DFT results

* gaseous Ru(dmpd)2, name: bis(2,4-dimethylpentadienyl)ruthenium: binary-encounter-Bethe (BEB) theory on Hartree-Fock orbitals with an ωB97M-V threshold (remark: not checked against measurements; Hartree-Fock's electronic state may differ from DFT's) maximum total ionisation cross section by electron impact 39.5 Å², peak position of the electron-impact ionization cross section 74 eV
* Ge (Fd$\bar{3}$m, no. 227), compression ∥ [110], all other σ$_{ij}$ = 0: r²SCAN volumetric strain (expansion positive) under 0.8% compressive strain -0.5 %, volumetric strain (expansion positive) under 2% compressive strain -1.3 %, volumetric strain (expansion positive) under 4% compressive strain -2.6 %, volumetric strain (expansion positive) under 6% compressive strain -3.9 %, volumetric strain (expansion positive) under 8% compressive strain -5.1 %, volumetric strain (expansion positive) under 10% compressive strain -6.3 %
* tungstenite (WS$_2$) (P6$_3$/mmc, no. 194), Sr$_{\mathrm{W}}$: DD-RSH-CAM (remark: not converged with the cell's size; a lower state may be missing) (0/−1) CTL above the VBM 0.10 eV, (0/−1) CTL below the CBM 1.52 eV, (−1/−2) CTL above the VBM 0.86 eV, (−1/−2) CTL below the CBM 0.76 eV
* single Ru adatom on diamond(111), with one H on each top C atom: rev-vdW-DF2 (remark: the same calculation in r2SCAN+rVV10 missed its lab check on barriers; it has partly or wholly broken a bond of the surface; assumes that the spin changes freely along the path) lowest-barrier direction's hop activation energy 0.317 eV
* reactant complex of the gas-phase oxidative addition Ru(dmbd)(CO)2 + Si2H6 → Ru(SiH3)2(dmbd)(CO)2, singlet; dmbd: 2,3-dimethylbutadiene: r²SCAN-D4//ωB97X-D3(BJ) (remark: not checked against measurements) enthalpy relative to the separated reactants at 298 K -109.0 kJ mol⁻¹
* W5Si3 (I4/mcm), interstitial W: RPBE (remark: the same calculation in r2SCAN missed its lab check on diffusion in compounds; its lowest form is W on Si's site plus Si interstitial; a lower path may exist) migration barrier in the basal plane 1.96 eV, sum of defect formation energy and basal-plane migration barrier, stoichiometric crystal at 300 °C 6.67 eV, basal-plane migration barrier relative to the lowest metastable state on the path 1.71 eV, energy of the saddle point for in-plane (basal) diffusion above the unreconstructed defect configuration 1.19 eV, migration energy along the c axis 2.22 eV, c-axis diffusion activation energy Q, E$_f$ + E$_m$, stoichiometric composition at 300 °C 6.93 eV
* reaction Mo(N(CH3)2)2* → Mo(CH3NCH2)(N(CH3)2)* + H* on Si-terminated Mo3Si(110): optB88-vdW//rev-vdW-DF2 (remark: this method puts whole depositions too far uphill) ΔE$_{rxn}$ (species adsorbed separately) 0.22 eV
* gas-phase dissociation 4-MeOC6H4NH2 → C6H6NO (SMILES Nc1ccc([O])cc1) + CH3, parent molecule: 4-methoxyaniline: ωB97M-V//ωB97X-D3(BJ) (remark: not checked against measurements) bond strength (BDE, 0 K) 2.40 eV
* a regular Si-N bond near the interface of Si3N4 on the polar faces of GaN, 1.1 Å into the amorphous Si3N4 from interface 2, the N face, (000-1), of GaN against Si3N4, total charge 0, reaction: Si-N + H2O → Si-OH + H-N: HISS (remark: one path at one site in one model; the bonds that change differ from those named; an end point may not be fully relaxed; may include a change elsewhere in the stack; not checked against measurements) formation energy of the initial state from the neutral site and gas-phase H$_2$O -0.07 eV
* cubic GaAs, O$_{\mathrm{As}}$, neutral, off-center O, 1 unpaired electron, defect concentration 1×10²⁰ cm⁻³: r²SCAN + T-matrix and Boltzmann transport (remark: this method missed its lab check; leaves out scattering by the defect's spin or reorientation) reduction in lattice thermal conductivity at room temperature 52 %, additional thermal resistivity at room temperature 25 m K/kW
* SiH4 adsorbed on bare amorphous Al2O3, coverage 0.90 per nm², intact: HSE06-D3//r²SCAN+rVV10 (remark: not checked against measurements; one small patch, and a learned potential made the glass; at best metastable, as a reacted form is lower in r2SCAN+rVV10) electronic adsorption energy ΔE$_{ads}$, exothermic negative -0.48 eV
* CH3COOH/Cu$_2$O(111) (clean surface), adsorbed as the whole molecule, 0.81 per square nanometre: r²SCAN+rVV10 electronic adsorption energy ΔE$_{ads}$, exothermic negative -1.60 eV
* the reaction C2H5* + O* → CH3CH* + OH* on Cu(111): harmonic transition-state theory on RPBE//rev-vdW-DF2 log10(k$_f$/s⁻¹) at 200 °C, per site at unit coverages 2.2, log10(k$_f$/s⁻¹) at 300 °C, per site at unit coverages 4.0, log10(k$_f$/s⁻¹) at 400 °C, per site at unit coverages 5.4, log₁₀(k_−1/s⁻¹), reverse step, per site with θ = 1 for each reacting adsorbate, T = 300 °C 5.1
* monoclinic HfO$_2$, F$_{\mathrm{i}}$-H$_{\mathrm{i}}$ associate, total magnetization (μB): 1 for q = -1, 0 for q = -2, metastable minimum for q = -1: HSE06 + one-dimensional multiphonon theory (remark: one charge is never the lowest (negative U); the pair isn't bound at some charges; the host also self-traps holes; from an extrapolated curve; other routes probably dominate; near or past the s-wave limit, so it only shows fast capture; depends on where the coupling is taken; such values missed their lab check badly, and real capture can be far faster) direct multiphonon hole capture cross-section at room temperature, charge state -2 2.9e-16 cm², direct multiphonon hole capture cross-section at 150 K, charge state -2 1.8e-16 cm², direct multiphonon hole capture cross-section at 450 K, charge state -2 6.7e-16 cm², hole capture coefficient C$_p$ at room temperature by direct multiphonon capture, initial charge state -2 1.9e-09 cm³/s, apparent activation energy E$_σ$ for hole capture at charge -2, from the cross-section near 300 K 0.04 eV
* gaseous TiCl3(OCH2CF3), name: trichloro(2,2,2-trifluoroethoxo)titanium: binary-encounter-Bethe (BEB) theory on Hartree-Fock orbitals with an ωB97M-V threshold (remark: not checked against measurements; Hartree-Fock's electronic state may differ from DFT's) total ionization cross section at an incident electron energy of 100 eV 18.4 Å², total ionization cross section at an incident electron energy of 200 eV 15.5 Å², total ionization cross section at an incident electron energy of 500 eV 9.62 Å², total ionization cross section at an incident electron energy of 1000 eV 5.97 Å²
* TS for the homogeneous vapor-phase exchange of ligands that converts MoOF$_4$ and SiH(CH$_3$)$_3$ into MoH(O)F$_3$ and SiF(CH$_3$)$_3$, singlet PES: ωB97X-D3(BJ) breaking Mo–F bond length 2.07 Å, Mayer bond index of the breaking Mo···F bond 0.41, breaking Si–H bond length 1.70 Å, Mayer bond index of the breaking Si···H bond 0.36, incipient Mo–H bond distance 1.81 Å, Mayer bond order (MBO) of the Mo–H bond being formed 0.55
* amorphous In-Ga-Zn oxide (In:Ga:Zn = 2:2:1), In atom (neighbours O at 2.11, 2.13, 2.14, 2.17 and 2.30 Å; nearest metal Ga at 3.04 Å), defect-free, quenched sample 8: HSE06 ΔSCF on r²SCAN geometries (remark: not checked against measurements; a learned potential made the glass) In 3d core-level shift (CLS) from the mean In binding energy in the pristine film 0.53 eV
* F/NH-terminated amorphous Si$_3$N$_4$ (4.3 F nm⁻², 4.3 NH nm⁻²), reaction N-H* + HfCp(NMe2)3 → N-Hf(C5H5)(NMe2)2* + HNMe2 (HfCp(NMe2)3 = (cyclopentadienyl)tris(dimethylamido)hafnium), cell footprint 1.16 nm²: rev-vdW-DF2//r²SCAN+rVV10 (remark: r2SCAN+rVV10 missed its lab check on barriers; crowded by its periodic images; its edge-sharing tetrahedra may be unusually reactive; one patch of a glass that a learned potential made; other bonds change too; the adsorbed molecule has a nearly broken bond; the slab has a lower form) barrier height measured from the adsorbed state 0.64 eV
* Y$_2$CH$_2$ (P$\bar{3}$m1, no. 164), r2SCAN lattice parameters and atomic positions: r²SCAN + spin-orbit coupling + Boltzmann transport with a constant mean free path (remark: not checked against measurements) orbital contribution to the transverse MR ratio (3-axis avg., B·λ = 100 T·nm) 1.4 %, orbital contribution to the transverse MR ratio (3-axis avg., B·λ = 1000 T·nm) 97 %, orbital LMR at B × MFP = 100 T nm (mean of three axes) 0.30 %, orbital LMR at B × MFP = 1000 T nm (mean of three axes) 8.8 %
* an isolated pair of neutral C and Si atoms, lowest electronic state found, spin-unrestricted: scalar-relativistic LDA (remark: unlike r2SCAN's) number of unpaired electrons (n$_α$ − n$_β$) at r = 0.125 Å 0.00, number of unpaired electrons (n$_α$ − n$_β$) at r = 1.4 Å 0.00
* isolated system of one neutral technetium atom and one neutral tin atom, lowest state identified, atoms colliding head-on, vs. initial relative kinetic energy: scalar-relativistic MP2 (remark: not checked against measurements) classical turning point at 10 eV 1.725 Å, classical turning point at 100 eV 1.208 Å
* gaseous HfBr⁺, singlet, cation of: hafnium monobromide: B2GP-PLYP-D3(BJ)//ωB97X-D3(BJ) E$_{el}$(S = 1) − E$_{el}$(S = 0) 0.20 eV
* indium zinc oxide (amorphous, 5 In per 1 Zn), In atom (bonded to 5 O at 2.11 to 2.17 Å), pristine structure from quench run 2: HSE06 on r²SCAN geometries (remark: such values missed their lab check, which had only other elements; a learned potential made the glass) ¹¹⁵In quadrupole coupling C_Q (eQV_zz/h) -176 MHz
* gaseous PtI4, name: platinum tetraiodide: r²SCAN-D4//ωB97X-D3(BJ) (remark: not checked against measurements; includes a large, rough spin-orbit shift; an electronic state is unsure) vertical IP 8.19 eV
* indium zinc oxide (amorphous, 1 In per 3 Zn), In atom (neighbours O at 2.00, 2.07, 2.11, 2.23 and 2.24 Å; nearest metal In at 3.18 Å; 3.2 Å from the defect) at interstitial H (charge 0; as H on metal; nearest metals Zn at 1.7 Å, Zn at 1.8 Å, Zn at 2.8 Å, Zn at 2.9 Å and In at 2.9 Å): LAK on r²SCAN geometries (remark: a learned potential made the glass; the structure isn't a minimum in HSE06; this form is never the stable one in HSE06) s-orbital spin population in the atom's PAW sphere -0.001 electrons, p-projected spin density integrated over the atomic PAW sphere -0.002 electrons, net spin of d character in the atom's projector augmented-wave sphere 0.000 electrons
* the sublimation Al(tmeda)H3(s) → Al(tmeda)H3(g), chain structure, space group P21/c, 4 formula units per primitive cell: rev-vdW-DF2 (remark: this method missed its lab check on differences between like compounds) zero-point energy change on sublimation -7.5 kJ mol⁻¹
* diamond cubic Si, W$_{\mathrm{Si}}$, neutral defect with 2 unpaired electrons, concentration 1 × 10²⁰ cm⁻³: PBEsol (partly with r²SCAN force constants) + T-matrix and Boltzmann transport (remark: the same calculation in r2SCAN missed its lab check; leaves out scattering by the defect's spin or reorientation; from a small supercell, whose images affect the defect strongly) average phonon-defect scattering rate at 1 THz due to the mass difference only 1.4 ns⁻¹, average phonon-defect scattering rate at 1.5 THz due to the mass difference only 15 ns⁻¹, average phonon-defect scattering rate at 2 THz due to the mass difference only 250 ns⁻¹, average phonon-defect scattering rate at 3 THz due to the mass difference only 80 ns⁻¹, average phonon-defect scattering rate at 4 THz due to the mass difference only 50 ns⁻¹, average phonon-defect scattering rate at 6 THz due to the mass difference only 59 ns⁻¹
* the gas-phase ion-pair formation e⁻ + ZrCl3(OiPr) → ZrCl2(OiPr)⁺ + Cl⁻ + e⁻: ωB97M-V//ωB97X-D3(BJ) (remark: not checked against measurements) 0 K thermochemical limit for the reaction 8.42 eV
* amorphous In-Ga-Zn oxide (In:Ga:Zn = 4:1:1), In atom (bonded to 5 O and 1 H; to 6 O without the defect; 1.96 Å from the defect) at an O vacancy holding one H (charge +1; as H on metal; the missing O was bonded to 3 In and 1 Ga; nearest metals In at 2.2 Å, In at 2.3 Å, Zn at 2.8 Å, In at 2.8 Å and Ga at 3.3 Å): r²SCAN (remark: not checked against measurements; a learned potential made the glass; without the cell's charged background, about 0.2 eV higher per unit of positive charge; with the core hole its sign may differ) In 1s binding energy shift without final-state effects, relative to the In average in the defect-free film 0.10 eV, In 1s binding energy shift in the initial-state approximation, relative to the same atom without the defect 0.33 eV
* bare Ir(111), surface Ir atom (bonded to 9 Ir, and to C of the adsorbate; 0.1 Å above the adsorbate-free surface's top heavy atom) beside reacted ZnMe2 (split into CH3Zn (on Ir) and CH3 (on Ir)), coverage 0.98 per nm²: r²SCAN+rVV10 (remark: other products may be lower) shortest Ir-Ir bond distance 2.72 Å, maximum bond distance r$_{max}$(Ir–Ir) 2.77 Å, Ir–C(ads) bond length 2.11 Å
* AlN(10$\bar{1}$0) with coadsorbed NH$_2$ and H, one on each first-layer Al and N atom, respectively, surface N atom (bonded to Al, and to W of the adsorbate; accepting an H bond from N; level with the adsorbate-free surface's top heavy atom) beside the adsorbed product of the step N-H* + WF6 → N-WF5* + HF, adsorbate coverage of 1.08 per nm²: r²SCAN+rVV10 (remark: the product may have lower forms) d(N–Al) 1.83 Å, N–W(ads) bond length 1.77 Å, d(H···A) of the H-bond accepted from N 2.37 Å
* InGaZnO$_4$ (P2/m, no. 10), W$_{\mathrm{In}}$-V$_{\mathrm{Zn}}$ associate, Ga and Zn ordered in rows, charge +2, spin 1/2, on the In site with 6 O at a mean 2.19 Å, about C1 symmetry, nucleus: O with 1 Ga at 1.87 Å and 1 Zn at 2.00 Å, with the most spin: r²SCAN on HSE06 geometries (remark: not fully relaxed; in a test radical the isotropic part was over 25% off the all-electron value) isotropic ¹⁷O HFCC -94.8 MHz, anisotropic part b of the ¹⁷O hyperfine interaction (A∥ = a$_{iso}$ + 2b) -119 MHz